SnS2 (space group I-42d), neutral H interstitial, 30-atom cell; DFT-PBE; largest atomic shift in the host crystal: 0.496 Å
Ga2NAs (space group R3m), neutral H interstitial, 28-atom cell; DFT-PBE; largest atomic shift in the host crystal: 0.686 Å
chalcopyrite CuGaS2 (space group I-42d), neutral H interstitial, 32-atom cell; DFT-PBEsol; largest atomic shift in the host crystal: 0.442 Å
tetragonal Ca₆PBiCl₆ (space group P4/mmm, no. 123), point defect Cuᵢ (q = 0), 28-atom cell; DFT-PBE; largest atomic shift in the host crystal: 2.368 Å
orthorhombic Sn₃TiO₈ (space group Cmmm, no. 65), point defect Hᵢ (q = 0), 24-atom cell; DFT-PBEsol; largest atomic shift in the host crystal: 0.334 Å
cubic Ga₄Mn (space group Im3̄m, no. 229), point defect Mnᵢ (q = 0), 30-atom cell; DFT-PBE; largest atomic shift in the host crystal: 0.059 Å
monoclinic In₅As₄Sb (space group Cm, no. 8), point defect Oᵢ (q = 0), 30-atom cell; DFT-PBEsol; largest atomic shift in the host crystal: 0.543 Å
rhombohedral nickel(II) oxide (NiO) (space group R3̄m, no. 166), point defect Oᵢ (q = 0), 28-atom cell; DFT-PBE; largest atomic shift in the host crystal: 0.704 Å